Compound; Symmetry; Theory; Computed VBM–CBM gap [eV]
rhombohedral Li2 O6 Pu1 Y1; R-3, No. 148; HSE06; 3.30
hexagonal Na1 Nb1 O2; P6_3/mmc, No. 194; GW (G0W0@r2SCAN); 2.33
triclinic Cl3 I1 N1 V1; P-1, No. 2; HSE06; 2.37
Sr2MnSbSe5; Cmc21; HSE06; 0.00
rhombohedral Co1 O6 Sc2 Sn1; R3, No. 146; HSE06; 4.16
orthorhombic Au1 Fr1 Np1 Te3; Cmcm, No. 63; r2SCAN+rVV10; 0.62
triclinic C10H18Cl2CoN6; P-1, No. 2; HSE06; 3.92
rhombohedral Hf1 In2 Mn1 O6; R3, No. 146; HSE06; 2.63
Cs2PtVS4; Fddd; HSE06; 0.81
cubic Ga1 Rh1 Ru1 Zr1; F-43m, No. 216; HSE06; 0.00
AgCu2NiCl6; R-3; HSE06; 0.00
Fr2Cu2TiS4; P42/mcm; r2SCAN+rVV10; 1.76
CsRbZnF5; Pmmm; HSE06; 1.66
monoclinic Be1 K1 P1; C2/m, No. 12; HSE06; 2.76
orthorhombic H5 N1 O6 P1 V1; Pca2_1, No. 29; r2SCAN+rVV10; 2.70
monoclinic K2 S2 Se1 Si1; C2/m, No. 12; HSE06; 3.35
monoclinic Ca1 Cl2 H1; C2/m, No. 12; HSE06; 7.14
monoclinic ordered Ge0.3125Si0.6875; Cm, No. 8; r2SCAN; 0.71
In7Ga2Bi2; C2/m; r2SCAN; 0.00
monoclinic Ni1 Se2; C2/m, No. 12; HSE06; 0.00
orthorhombic Ag1 Cr1 Ge1 S3; Cmcm, No. 63; HSE06; 1.43
monoclinic Au8 Ge1 Zn2; Cm, No. 8; HSE06; 0.00
tetragonal Ge1 Ni9 Zn2; P4/mmm, No. 123; HSE06; 0.00
tetragonal Pt5 Ta3; P4/mmm, No. 123; r2SCAN; 0.00